{"compound": "4H-SiC", "space_group": "P63mc", "system": "Be on Si's site next to Ge on Si's site, 4H polytype, charge -2, on the Si site with 4 C at 1.89 to 1.90 Å, atom: Ge with 4 C at 1.91 to 1.98 Å, part of the defect", "method": "HSE06 ΔSCF on r2SCAN geometries", "remark": "such values missed their lab check", "core-level Ge 2p binding-energy shift (relative to Ge on Si's site at charge 0) [eV]": -0.98}